r2SCAN gives Mg2ZrAu [Pnma, No. 62] a net magnetic moment μ of 0.00 μ_B/atom. r²SCAN+U predicts that TiGeMoO6 [P-421m, No. 113] has a V/N of 10.4 A^3/atom. r2SCAN predicts that Y3MgSn2 [Cmcm] has a V/N of 27.8 A^3/atom. HSE06 predicts that Ba4P2Te [I-42d, No. 122] has a calculated band gap of 1.85 eV. r²SCAN+U gives Fe4Si5O5(PO4)(P2O7)5 [P1, No. 1] a calculated band gap of 0.83 eV. r2SCAN predicts that VGa [P4/mmm, No. 123] has a net magnetic moment μ of 0.00 μ_B/atom. r2SCAN predicts that LiSi2BN4 [I-4, No. 82] has a bulk elastic modulus of 246 GPa. r2SCAN gives Mg4Hf3VN8 [R-3m, No. 166] (remark: the magnetic order is undecided) a net magnetic moment μ of 0.06 μ_B/atom.